Computed values

Sr4PbS5 in I4/mmm
functional: WC
formation energy: -2.02 eV atom⁻¹

Pb3SSeTe in P3m1
functional: DFT (PBEsol)
formation energy: -0.48 eV atom⁻¹

NaLiSn2F6 in R3
functional: DFT (LDA)
remark: doubtful: it includes the strain energy of another functional's geometry
formation energy: -2.62 eV atom⁻¹

HfTi2Ag3 in P4/mmm
functional: DFT (r2SCAN)
formation energy: 0.14 eV atom⁻¹

LiBeN in P63/mmc
functional: DFT (PBEsol)
formation energy: -0.92 eV atom⁻¹

EuAg2Zn2 in I4/mmm
functional: DFT (PBEsol)
formation energy: -0.22 eV atom⁻¹

SrAg2Se2 in P-3m1
functional: PET-OMat-S (machine-learned potential)
formation energy: -0.88 eV atom⁻¹

ZrTaFeAl3 in R3m
functional: DFT (LDA)
formation energy: -0.40 eV atom⁻¹

ordered Mg0.2Zn0.8S in I-4
functional: DFT (r2SCAN)
formation energy: -1.12 eV atom⁻¹

WTi2MoC4 in R3m
functional: DFT (PBEsol)
formation energy: -0.47 eV atom⁻¹

WTa2Al in P42/mmc
functional: DFT (LDA)
remark: doubtful: it includes the strain energy of another functional's geometry
formation energy: -0.10 eV atom⁻¹

SrRhP in P-6m2
functional: hybrid DFT (HSE06)
formation energy: -1.01 eV atom⁻¹

Ag2GaAlO4 in P-6m2
functional: DFT (PBEsol)
formation energy: -1.65 eV atom⁻¹

TaCo4Al5 in P4/mmm
functional: DFT (PBEsol)
formation energy: -0.54 eV atom⁻¹

In4AlSb2P3 in Cm
functional: DFT (PBEsol)
formation energy: -0.16 eV atom⁻¹

Sr2CoIrIn4 in Amm2
functional: vdW-DF2
remark: doubtful: it relaxed to a cell whose proportions differ from the given one's by over 8%
formation energy: -0.30 eV atom⁻¹